## underdense amorphous InGaZnO4 of density 5.53 g/cm³, Ga atom (neighbours O at 1.84, 1.86, 1.87 and 1.89 Å; nearest metal Zn at 3.05 Å), defect-free quenched configuration #6
HSE06 ΔSCF on r2SCAN geometries results
remark: not checked against measurements; a learned potential made the glass
EB(Ga 2p) − ⟨EB(Ga 2p, defect-free film)⟩: 0.21 eV

## amorphous indium gallium oxide with an atomic In:Ga ratio of 1:5, metal atom (of those within 4 Å) whose 1s level changes most at interstitial H (charge +1)
HSE06 ΔSCF on r2SCAN geometries results
remark: not checked against measurements; a learned potential made the glass; without the cell's charged background, about 0.2 eV higher per unit of positive charge; some sites include a lasting rearrangement of the glass
Ga 2p binding energy minus its mean value in the defect-free film (averaged over 7 Ga sites): 0.23 eV
lowest shift in Ga 2p core-electron binding energy (ΔCEBE) among 7 gallium sites, measured from the gallium mean in the defect-free film: -0.17 eV
maximum ΔEB(Ga 2p) over 7 Ga-occupied sites, referenced to the mean for Ga in the defect-free film: 0.70 eV
Ga 2p ⟨ΔEb⟩ over the 4 sites with bonds to 4 O (zero at the mean Ga binding energy of the film without defects): 0.21 eV
Ga 2p ⟨ΔEb⟩ over the 3 sites with bonds to 5 O (zero at the mean Ga binding energy of the film without defects): 0.25 eV